First-principles data

BrCd₃I₂P (space group Pm) by r2SCAN+rVV10 => bulk over shear modulus 2.73, longitudinal sound speed 2.51 km/s, transverse sound speed 1.24 km/s, mean sound speed 1.40 km/s, Debye temperature 128 K, minimum lattice thermal conductivity 0.26 W/(m K)
GaPt₂ (space group Fm3̄m) by DFT-r2SCAN => shear modulus 50.6 GPa, Young's modulus 140 GPa, Poisson ratio 0.38, density 15.5 g/cm³, hydrostatic bulk modulus 192 GPa, universal anisotropy index 0.14
CoFe₄O₈Zn (space group R3m) by r2SCAN+U => electron mass (in the ab plane) 2.2 m_e, electron mass (along c) 12 m_e
Ag₂F₆Tc (space group P4₂/mnm) by DFT-r2SCAN => nearest neighbours (Tc–F) 1.94 Å, nearest neighbours (Ag–F) 2.39 Å
GaGeRu₂ (space group Fm3̄m) by DFT-r2SCAN => electrons per atom (filled shells, Ru 4d) 7.5, band centre from the Fermi level (filled shells, Ru 4d) -2.29 eV, electrons per atom (filled shells, Ga 4s) 1.0, band centre from the Fermi level (filled shells, Ga 4s) -7.60 eV, electrons per atom (filled shells, Ga 4p) 2.0, band centre from the Fermi level (filled shells, Ga 4p) -4.35 eV
Ir₂Si₄Y₃ (space group C2/m) by DFT-r2SCAN (remark: metallic, and in good metals electrons carry most of the heat) => bulk over shear modulus 1.75, longitudinal sound speed 5.38 km/s, transverse sound speed 3.06 km/s, mean sound speed 3.40 km/s, Debye temperature 382 K, minimum lattice thermal conductivity 0.91 W/(m K)
CoMnP₂Sr (space group I4̄m2) by DFT-r2SCAN => bulk modulus 66 GPa
Ca₂Rh₃Zr (space group Cmmm) by DFT-r2SCAN => mean Bader charge (Ca) 1.27 e, mean Bader charge (Zr) 1.62 e, mean Bader charge (Rh) -1.39 e